DFT results

When a Tb-for-Sr substitution in Sr₃W₂O₉ (C2/c, No. 15) (site 4e at 0 0.24 0.25) is calculated with r2SCAN with HSE06 band edges (remark: further charges may be stable), the zero phonon line (hole capture at charge 0) is 3.57 eV, the relaxation energy (hole capture at charge 0) is 0.96 eV, the mean phonon energy (hole capture at charge 0) is 74 meV, the classical barrier to nonradiative capture (hole capture at charge 0) is 1.76 eV, the emission peak if radiative (hole capture at charge 0) is 2.60 eV and the emission width at 300 K (hole capture at charge 0) is 0.67 eV.